an isolated pair of neutral C and Re atoms, lowest electronic state found, relative to the separate atoms
functional: scalar-relativistic LDA
remark: not checked against measurements; lacks spin-orbit coupling, which matters here
two-body interaction energy at 1.4 Å separation: -4.535 eV
two-body interaction energy at 1.5 Å separation: -6.592 eV

an isolated pair of neutral Be and Cs atoms, lowest electronic state found, relative to the separate atoms
functional: scalar-relativistic ωB97M-V
remark: not checked against measurements
two-body interaction energy at 0.125 Å separation: 10000.2 eV
two-body interaction energy at 0.15 Å separation: 7307.3 eV
two-body interaction energy at 0.2 Å separation: 4293.5 eV
two-body interaction energy at 0.25 Å separation: 2695.0 eV
two-body interaction energy at 0.3 Å separation: 1784.2 eV
two-body interaction energy at 0.35 Å separation: 1244.1 eV